HSE06+D3 predicts that C₈H₁₂N₄ (#2) (remark: doubtful) has an orientationally averaged effective hole mass (harmonic average) of 8.335 m0.